Simulation summary

When the surface reaction Ir(CH$_2$CHCH$_2$)$_2$_ads → Ir(CH$_2$CHCH$_2$)_ads + CH$_2$CHCH$_2$_ads over Ir(100) is calculated with r2SCAN+rVV10//rev-vdW-DF2 (remark: the same calculation in rev-vdW-DF2 missed its lab check; close to its periodic image, so may depend on the cell's size; an earlier saddle may be higher), the forward barrier E$_a$,fwd, referenced to the adsorbed reactant is 0.22 eV. We ran optB88-vdW//rev-vdW-DF2 on the reaction TaH3(NH3)Cp2* → TaH2(NH3)Cp2* + H* on N-terminated ε-TaN(10-11) (remark: the same calculation in rev-vdW-DF2 missed its lab check; an adsorbate's ring lies on the surface, and has nearly left its metal; a lower path, on which other bonds change too, may exist) and found that its forward barrier E$_a$,fwd, referenced to the adsorbed reactant is 0.44 eV. When the reaction AlCpCl* → Al(Cp)* + Cl* on Al-terminated D023-ZrAl3(110) is calculated with r2SCAN+rVV10//rev-vdW-DF2 (remark: the same calculation in rev-vdW-DF2 missed its lab check), the forward barrier E$_a$,fwd, referenced to the adsorbed reactant is 0.16 eV. When Si$_3$H$_8$* → SiH$_3$SiHSiH$_3$* + H* on the Ni-terminated (100) surface of δ-Ni$_2$Si (b < a < c setting) with 2.9 CH$_2$CHCH$_2$/nm² preadsorbed (surface cell area 1.05 nm²) is calculated with optB88-vdW//rev-vdW-DF2 (remark: the same calculation in rev-vdW-DF2 missed its lab check on clean surfaces' barriers; the layer rearranges into a higher form than its reference, and a lower one may exist; an adsorbate has partly split; it may split as it lands), the forward barrier E$_a$,fwd, referenced to the adsorbed reactant is 0.25 eV.